r2SCAN meta-GGA predicts that Zr₃NiC [Cmcm] has a DOS at the Fermi level of 0.61 per eV per atom.